Simulation summary

Calculations on an In atom (bonded to 5 O at 2.02 to 2.27 Å) in amorphous In2O3 (pristine structure from quench run 2) with LAK on r²SCAN geometries (remark: such values missed their lab check, which had only other elements; a learned potential made the glass) yield a C_Q (e²qQ/h) of ¹¹⁵In of 159 MHz.
With LAK on r²SCAN geometries, we obtain for an In atom (bonded to 6 O; 3.38 Å from the defect) at an O vacancy holding two H (charge 0; as two H on metals; the missing O was bonded to 1 In and 3 Zn; nearest metals Zn at 1.9 Å, Zn at 2.1 Å, In at 2.1 Å, Zn at 2.8 Å and Zn at 3.3 Å) in amorphous In-Ga-Zn oxide (In:Ga:Zn = 3:1:1) (remark: such values missed their lab check, which had only other elements; a learned potential made the glass) a C_Q (e²qQ/h) of ¹¹⁵In of 169 MHz.